Simulation summary

compound	space group	case	method	remark	result
Sc7Ge2Te2	#44	under uniaxial strain of +1.5% in the [001] direction, other dimensions fixed	r²SCAN	-	average nearest-neighbour interatomic distance 2.814 angstrom; minimum distance from Te to its nearest neighbors 2.872 angstrom; distance from Te to its farthest first-shell neighbor 3.084 angstrom
Sr2HfSe4	#11	in the Ba2HfSe4 lattice	HSE06	-	average nearest-neighbour interatomic distance 2.701 angstrom; average distance from the Sr site to its first coordination shell 3.407 angstrom
r-TiAl2	-	+1.5% equibiaxial strain in (001), other strain components zero	r²SCAN	-	average nearest-neighbour interatomic distance 2.744 angstrom; minimum distance from Ti to its nearest neighbors 2.749 angstrom; distance from Ti to its farthest first-shell neighbor 3.029 angstrom
MnRh2Al4	#123	in the MnRh2Cd4 lattice	r²SCAN	-	average nearest-neighbour interatomic distance 2.735 angstrom; mean bond length between the Al site and its 12 nearest neighbours 2.991 angstrom
La4Au3Pb	Pmm2	on the lattice of La4Au3Ge	r²SCAN	-	average nearest-neighbour interatomic distance 3.078 angstrom; mean bond length between the Pb site and its 9 nearest neighbours 3.224 angstrom
SnReS4	C2/m	on the lattice of SnReSe4	r²SCAN+rVV10	-	average nearest-neighbour interatomic distance 2.483 angstrom; mean bond length between the S site and its 3 nearest neighbours 2.548 angstrom
CrB-type NbB	Cmcm	+2% uniaxial strain along [100], other dimensions held	r²SCAN	-	average nearest-neighbour interatomic distance 2.157 angstrom; minimum distance from Nb to its nearest neighbors 2.430 angstrom; distance from Nb to its farthest first-shell neighbor 2.594 angstrom
Nb3Co2NiSi3	#156	under uniaxial strain of +2% in the [0001] direction, other dimensions fixed	r²SCAN	-	average nearest-neighbour interatomic distance 2.406 angstrom; minimum distance from Co to its nearest neighbors 2.372 angstrom; distance from Co to its farthest first-shell neighbor 3.006 angstrom
NbSeSH	#160	under uniaxial strain of -4.5% in the [11-20] direction, other dimensions fixed	HSE06+D3	-	average nearest-neighbour interatomic distance 2.184 angstrom; minimum distance from S to its nearest neighbors 2.464 angstrom; distance from S to its farthest first-shell neighbor 2.581 angstrom
Cd2HfZrN4	#10	in the Mg2HfZrN4 lattice	PBEsol	-	average nearest-neighbour interatomic distance 2.193 angstrom; mean bond length between the Cd site and its 6 nearest neighbours 2.333 angstrom
Sb2SO6	#68	in the Sb2SeO6 lattice	HSE06	-	average nearest-neighbour interatomic distance 1.807 angstrom; mean bond length between the S site and its 4 nearest neighbours 1.477 angstrom
orthorhombic HgO	-	under uniaxial strain of +1.5% in the [100] direction, other dimensions fixed	r²SCAN+D3(BJ)	-	average nearest-neighbour interatomic distance 2.058 angstrom; minimum distance from O to its nearest neighbors 2.058 angstrom; distance from O to its farthest first-shell neighbor 2.064 angstrom
Ni4Cu3Zn	#139	-2.4% equibiaxial strain in (100), other strain components zero	r²SCAN	-	average nearest-neighbour interatomic distance 2.370 angstrom; minimum distance from Ni to its nearest neighbors 2.362 angstrom; distance from Ni to its farthest first-shell neighbor 2.419 angstrom
BiN2F5	#71	+3% equibiaxial strain in (100), other strain components zero	HSE06+D3	-	average nearest-neighbour interatomic distance 1.766 angstrom; minimum distance from Bi to its nearest neighbors 1.958 angstrom; distance from Bi to its farthest first-shell neighbor 2.136 angstrom
MgB2GeO6	#148	under +1.5% shear between [1-100] and [0001]	HSE06	-	average nearest-neighbour interatomic distance 1.498 angstrom; minimum distance from O to its nearest neighbors 1.374 angstrom; distance from O to its farthest first-shell neighbor 1.375 angstrom
VOBr3	#39	-	rev-vdW-DF2	-	average nearest-neighbour interatomic distance 2.011 angstrom; unit cell dimension a 8.294 angstrom; unit cell dimension b 11.34 angstrom; lattice parameter c 6.581 angstrom; average distance from the Br site to its first coordination shell 2.294 angstrom
CuS	P21/c	on the lattice of AuS	r²SCAN	-	average nearest-neighbour interatomic distance 2.211 angstrom; average distance from the Cu site to its first coordination shell 2.303 angstrom
LaCuSb	P63/mmc	on the lattice of LaAuSb	r²SCAN	-	average nearest-neighbour interatomic distance 2.918 angstrom; mean bond length between the Cu site and its 7 nearest neighbours 2.903 angstrom
LaYTa2O8	#5	+2% equibiaxial strain in (001), other strain components zero	r²SCAN	-	average nearest-neighbour interatomic distance 1.983 angstrom; minimum distance from Y to its nearest neighbors 2.354 angstrom; distance from Y to its farthest first-shell neighbor 2.526 angstrom
SrIn2As2	R-3m	on the lattice of SrAl2As2	r²SCAN	-	average nearest-neighbour interatomic distance 2.688 angstrom; mean bond length between the In site and its 4 nearest neighbours 2.624 angstrom
GaAl3BP5	#160	+1% equibiaxial strain in (10-10), other strain components zero	r²SCAN	-	average nearest-neighbour interatomic distance 2.255 angstrom; minimum distance from B to its nearest neighbors 1.982 angstrom; distance from B to its farthest first-shell neighbor 1.982 angstrom
MoAu5	#65	in the MoRh5 lattice	r²SCAN	-	average nearest-neighbour interatomic distance 2.682 angstrom; mean bond length between the Au site and its 12 nearest neighbours 2.705 angstrom
GeSb2Te4	-	freestanding sheet, uniaxially strained by -1% along a shortest lattice vector	PBEsol	-	average nearest-neighbour interatomic distance 2.938 angstrom; thickness between the outermost atoms 10.95 angstrom; minimum distance from Ge to its nearest neighbors 2.784 angstrom; distance from Ge to its farthest first-shell neighbor 2.797 angstrom; lateral strain ε_lat (in-plane) 0.236 %
WHf2VO8	#10	in the WTi2VO8 lattice	r²SCAN	-	average nearest-neighbour interatomic distance 1.945 angstrom; mean bond length between the Hf site and its 6 nearest neighbours 2.024 angstrom
TlInF6	#148	in the TlGaF6 lattice	r²SCAN	-	average nearest-neighbour interatomic distance 2.075 angstrom; mean bond length between the In site and its 6 nearest neighbours 2.064 angstrom
Sc4CuSeS2	#10	in the Y4CuSeS2 lattice	r²SCAN	-	average nearest-neighbour interatomic distance 2.772 angstrom; mean bond length between the Sc site and its 6 nearest neighbours 2.821 angstrom
Nb5CoZn4	P4/mmm	on the lattice of Hf5CoZn4	r²SCAN	-	average nearest-neighbour interatomic distance 2.802 angstrom; average distance from the Nb site to its first coordination shell 2.906 angstrom
Ca2MgHg4Ga3	#115	in the Ca2MgAu4Ga3 lattice	r²SCAN	-	average nearest-neighbour interatomic distance 2.696 angstrom; average distance from the Hg site to its first coordination shell 2.623 angstrom
Ni2PtAl3	Cmmm	on the lattice of Ru2PtAl3	r²SCAN	-	average nearest-neighbour interatomic distance 2.559 angstrom; mean bond length between the Ni site and its 14 nearest neighbours 2.762 angstrom
Lu2Ge2O5	P-3m1	on the lattice of Sc2Ge2O5	r²SCAN+rVV10	-	average nearest-neighbour interatomic distance 2.218 angstrom; mean bond length between the Lu site and its 3 nearest neighbours 2.061 angstrom
cinnabar-type HgSe	-	under +1.2% shear between [11-20] and [1-100]	r²SCAN+D3(BJ)	doubtful: two programs disagree under rev-vdW-DF2	average nearest-neighbour interatomic distance 2.527 angstrom; minimum distance from Se to its nearest neighbors 2.527 angstrom; distance from Se to its farthest first-shell neighbor 2.529 angstrom
Ba4MgAgSn4	#8	under +2.25% shear between [100] and [010]	r²SCAN	-	average nearest-neighbour interatomic distance 3.200 angstrom; minimum distance from Ba to its nearest neighbors 3.508 angstrom; distance from Ba to its farthest first-shell neighbor 4.729 angstrom